Calculated properties

Task: estimate the HSE06 result for a defect pair of Y substituting for Al and a N self-interstitial in wurtzite AlN (charge +2, spin 1/2, about C1 symmetry, nucleus: Al with 5 N at 1.86 to 2.14 Å and 2 Al at 2.61 to 2.62 Å, 1.88 Å from the atom with the most spin) (remark: the isotropic part lacks core polarization).
Answer: smallest-magnitude principal value of the ²⁷Al hyperfine tensor -0.77 MHz, principal ²⁷Al hyperfine coupling of second-largest magnitude -1.17 MHz and largest-magnitude principal value of the ²⁷Al hyperfine tensor 10.9 MHz